When lanthanum incorporated on the zirconium sublattice neighboring titanium incorporated on the zirconium sublattice in monoclinic ZrO2 (charge 0, spin 1/2, about C1 symmetry, nucleus: Zr with 7 O at 2.01 to 2.35 Å, 2.16 Å from the atom with the most spin) is calculated with HSE06 (remark: a lower, rearranged state exists), the quadrupole coupling eQVzz/h of ⁹¹Zr is -24.6 MHz, the field-gradient asymmetry η is 0.36, the net spin on the atom (in its Voronoi cell) is -0.005 electrons, the net s spin on the atom (in its PAW sphere) is -0.001 electrons and the net d spin on the atom (in its PAW sphere) is -0.004 electrons.
We ran PBE0-D3(BJ) on r2SCAN+rVV10 geometries on one NH3 molecule in vitreous GeS2 (at one supercell's bottleneck, with a closest H–S contact of 2.41 Å and its centre 2.59 Å from the nearest atom of the empty host) (remark: not checked against measurements; a learned potential made the glass; one of the path's saddles is unconfirmed, so the barrier may be too low; a lower path may be missing) and found that its barrier to permeation (highest point of the easiest path through the glass, relative to the free gas) is 0.09 eV and its barrier to diffusion (highest point of the easiest path through the glass, relative to the lowest site) is 1.10 eV.
When an ordered substitutional alloy with In occupying 1/16 of the W sites in W (space group Im-3m, #229) (W15In cell in Pm-3m, no net charge, uniaxial-stress tension in [100], other stress components zero) is calculated with r2SCAN, the volume change (at 15% tensile strain) is 4.2 %, the volume change (at 17.5% tensile strain) is 4.5 %, the volume change (at 18.1% tensile strain) is 4.5 %, the volume change (at 18.8% tensile strain) is 4.5 %, the volume change (at 19.4% tensile strain) is 4.5 % and the volume change (at 20% tensile strain) is 4.3 %.
When an O atom (bonded to 1 In and 2 Ga; 2.82 Å from the defect) at interstitial H (charge +1; as a hydroxyl; nearest metals Ga at 2.4 Å, In at 2.8 Å, Ga at 2.8 Å, In at 3.0 Å and Ga at 3.1 Å) in amorphous ternary oxide containing indium and gallium in a mole ratio of 1 to 2 is calculated with HSE06 on r2SCAN geometries (remark: such values missed their lab check; a learned potential made the glass), the quadrupole coupling C_Q of ¹⁷O is 5.70 MHz.
When wurtzite Zn0.67Mg0.33O with Al on 4.17% of the cation sites and compensating vacancies on 2.08% of the cation sites (stress-free, one quasi-random Zn29Mg16Al2O48 cell, uniform polarization reversal through the layered hexagonal structure) is calculated with HSE06 on r2SCAN+rVV10 geometries, the calculated band gap (at the transition state) is 3.3 eV.
When the vapor-phase ligand metathesis of ZrHF3 with SiH4 giving ZrH2F2 and SiH3F is calculated with CCSD(T)//ωB97X-D3(BJ) (remark: not checked against measurements; the saddle lies below the separated products; its basis overbinds saddles with such heavy atoms, so the barrier is probably too low), the activation enthalpy at 298 K (from separated reactants, singlet path) is 94.5 kJ/mol.
When SiClCH₃(ads) → SiCH₃(ads) + Cl(ads) on CoSi₂(110) with mixed Co/Si termination is calculated with harmonic transition-state theory on RPBE//rev-vdW-DF2, the log10 of the forward rate constant in s⁻¹ (200 °C) is 10.2, the log10 of the forward rate constant in s⁻¹ (300 °C) is 10.7, the log10 of the forward rate constant in s⁻¹ (400 °C) is 10.9 and the log10 of the backward rate constant in s⁻¹ (300 °C, per site at unit coverages) is 7.0.
We ran rev-vdW-DF2 on HCOOH(ads) → HCOO(ads) + H(ads) on Ru(10-15) at a C2H5 precoverage of 5.9 nm⁻² (cell cross-section 1.35 nm^2) (remark: the layer has a lower arrangement that the search missed; the layer rearranges into a higher form than its reference, and a lower one may exist; the search may have missed a lower arrangement of the layer) and found that its O-H distance in the transition state (breaking bond) is 1.33 Å, its magnitude of the transition state's imaginary frequency (rigid slab) is 1192 cm-1, its net Bader charge on the adsorbate in the transition state is -0.38 e and its zero-point correction to the forward barrier is -0.17 eV.
When the surface reaction Mo(PF3)6_ads → Mo(PF3)5_ads + PF3_ads on Mo(110) with an I precoverage of 3.4 × 10¹⁴ atoms/cm² (cell cross-section 1.75 nm^2) is calculated with harmonic transition-state theory on RPBE//rev-vdW-DF2 (remark: the barrier may be too high, as the path starts above the reactants' lowest state; only an estimate, as no saddle converged), the log10 of the reaction probability per collision from the gas (300 °C, if the layer doesn't block it) is -21.5.
When an O vacancy with 2 Al occupying the place of 2 neighboring Hf in the interfacial region of amorphous HfO2 on amorphous InGaZnO4 (within non-crystalline HfO2, 0.0 Å from interface no. 1) is calculated with r2SCAN (remark: one site in one model; the glass itself may hold the carrier; the defect moves or rebonds away from this site; includes a wider rearrangement of the stack; involves a charge at which the stack's own anions bond to each other; an unsure charge correction; the same calculation in HSE06 missed its lab check), the transition level above valence band of amorphous InGaZnO4 (+2/0) is 0.19 eV.
When a Ga atom (bonded to 4 O; 3.74 Å from the defect) at an O vacancy (charge 0; the missing O was bonded to 3 In; nearest metals In at 1.7 Å, In at 2.0 Å, In at 2.3 Å, Ga at 3.0 Å and Ga at 3.5 Å) in amorphous 3:2:1 indium-gallium-zinc oxide is calculated with r2SCAN (remark: not checked against measurements; a learned potential made the glass; with the core hole its sign may differ), the initial-state Ga 1s binding-energy shift (relative to its element's mean in the defect-free film) is 0.34 eV and the initial-state Ga 1s binding-energy shift (relative to the same atom without the defect) is 0.07 eV.
We ran rev-vdW-DF2//r2SCAN+rVV10 on the reaction Hf(Me2amd)3* + F* → HfF(Me2amd)3(g) (Me2amd = N,N'-dimethylacetamidinate) at the added Hf atom (originally bonded to 6 F) on HfF4(100) with an extra HfF4 formula unit (1.52 nm^2 surface supercell) (remark: not checked against measurements; a state may be metastable) and found that its desorption energy of the etch product is 2.87 eV.